Computed values

Task: estimate the r2SCAN result for Hf5Mg2S8 in P2/m.
Answer: volume 18.2 Å³ per atom

Task: estimate the r2SCAN result for CsMo2Se2 in P-6m2.
Answer: net magnetic moment 0.00 μB per atom